Simulation summary

At the PET-OMat-S (machine-learned potential) level, LuScCS (R3m) shows a bulk modulus B of 116 GPa.
At the DFT-PBEsol level, Ba7CaCd2 (P1) shows a bulk modulus B of 13 GPa.